CaMn₂As₂ (P3̄m1) by r2SCAN => mean electron effective mass 1.00 electron masses
TlBi2PuO8 (C2/m) by r2SCAN => mean electron effective mass 1.90 electron masses
C₁₀H₈FeN₄O₂ (P1̄) by r²SCAN+rVV10 => mean electron effective mass 8.90 electron masses
NaAuNpTe₃ (Cmcm) by r²SCAN+rVV10 => mean electron effective mass 2.70 electron masses
Na₃P₄ (R3̄c) by r2SCAN => mean electron effective mass 1.10 electron masses
Y(SH)S (P21/m) by r2SCAN => mean electron effective mass 1.10 electron masses
Ca₃Cr₂H₁₂ (P3̄m1) by r2SCAN => mean electron effective mass 5.10 electron masses
Ca₂Bi₂O₂S₃ (C2/m) by r2SCAN => mean electron effective mass 0.45 electron masses
PdCrO4 (Cmcm) by r2SCAN => mean electron effective mass 2.70 electron masses
TaOBr₂ (C2/m) by r²SCAN+rVV10 => mean electron effective mass 0.89 electron masses
Rb₂NaInF₆ (Fm3̄m) by r2SCAN => mean electron effective mass 0.59 electron masses
BaAcAgS₃ (Cmcm) by r²SCAN+rVV10 => mean electron effective mass 0.71 electron masses
Na₄CmO₄ (C2/m) by r2SCAN => mean electron effective mass 4.30 electron masses
Ca₂VN₃ (Cmce) by r2SCAN => mean electron effective mass 0.86 electron masses
Na6VBr8 (Fm-3m) by r²SCAN+U+rVV10 => mean electron effective mass 1.70 electron masses
Ca₂MnHfO₆ (P2₁/c) by r²SCAN+U => mean electron effective mass 0.84 electron masses